Simulation summary

When an In atom (bonded to 4 O at 1.97 to 2.21 Å) in low-density non-crystalline InGaZnO₄ (mass density 5.24 g/cm³) (quenched sample no. 7, free of defects) is calculated with LAK on r2SCAN geometries (remark: such values missed their lab check, which had only other elements; a learned potential made the glass; the sign means little, as η is near 1), the ¹¹⁵In quadrupolar coupling constant C_Q is -346 MHz.